Calculated properties

1. orthorhombic titanium(IV) oxybromide (TiOBr2) (Imm2): r2SCAN+D4 energy of formation -2.01 eV/atom
2. KHgCl (P4/nmm): r2SCAN+rVV10 energy of formation -1.42 eV/atom
3. orthorhombic Li2Si7O15 (Aem2): r2SCAN+rVV10 energy of formation -2.96 eV/atom
4. Cs2PdH4 (I4/mmm): DFT-r2SCAN energy of formation -0.35 eV/atom
5. orthorhombic Re2BeB (Amm2): DFT-r2SCAN energy of formation -0.20 eV/atom
6. hexagonal CaAuZn2P2 (P6_3/mmc): DFT-PBEsol energy of formation -0.55 eV/atom
7. tetragonal ZrNi4P2 (P4_2/mnm): r2SCAN+rVV10 energy of formation -0.86 eV/atom
8. orthorhombic Ga2SnAs2 (Imm2): DFT-r2SCAN energy of formation -0.28 eV/atom
9. hexagonal ThPa3Co4Sn4 (P-62m): DFT-r2SCAN energy of formation -0.33 eV/atom
10. NaBeBO3 (C2/m): r2SCAN+rVV10 energy of formation -2.60 eV/atom
11. orthorhombic LiCo2AlO4 (Pmn2_1): r2SCAN+U energy of formation -2.12 eV/atom
12. hexagonal dipotassium ditelluride (KTe) (P6_3/mmc): DFT-r2SCAN energy of formation -1.02 eV/atom
13. trigonal BaCaCu2Si2 (P-3m1): DFT-r2SCAN energy of formation -0.36 eV/atom
14. full-Heusler ScPt2Sn: DFT-r2SCAN energy of formation -0.93 eV/atom
15. monoclinic LiZrCl4 (P2/m): HSE06+D3 energy of formation -2.02 eV/atom
16. rhombohedral LaIrS6 (R-3): DFT-r2SCAN energy of formation -0.90 eV/atom
17. orthorhombic Ba2Pd2Pb (Immm): DFT-r2SCAN energy of formation -0.64 eV/atom
18. orthorhombic Ag2Te3 (Fdd2): r2SCAN+rVV10 energy of formation 0.02 eV/atom
19. tetragonal aluminum orthotantalate (AlTaO4) (P-42_1m): DFT-r2SCAN energy of formation -3.17 eV/atom
20. monoclinic Bi2ZnPdO6 (P2_1/c): DFT-r2SCAN energy of formation -1.11 eV/atom
21. CaCd3 (Pm-3m): DFT-PBE energy of formation -0.25 eV/atom; vs measured: CaCd3 (phase not stated): formation enthalpy = -126 kJ/mol
22. rhombohedral MgNiF6 (R-3): r2SCAN+U energy of formation -2.41 eV/atom
23. rhombohedral LuSF (R-3m): DFT-r2SCAN energy of formation -3.23 eV/atom
24. tetragonal La2MgH4O2 (I4/mmm): DFT-r2SCAN energy of formation -1.56 eV/atom